DFT results

Formula & Space group & Method & Formation energy [eV per atom] \\
\hline
RuNb$_2$ & P$\bar{3}$m1, trigonal & GGA-PBEsol & -0.23 \\
AlZrSc & I4mm, tetragonal & AM05 & -0.30 \\
CrAl$_2$N$_3$ & C2/m, monoclinic & GGA-PBEsol & -1.07 \\
AuCaF$_5$ & P$\bar{1}$, triclinic & HSE & -2.37 \\
Li$_3$Nb$_4$ & P6/mmm, hexagonal & HSE & 0.44 \\
Sn$_4$O$_5$ & I4/m, tetragonal & HSE & -0.80 \\
SrTi2Pt2 & I4/mmm & LDA & -0.77 \\
Ga$_2$PdRu & P4/mmm, tetragonal & r²SCAN & -0.51 \\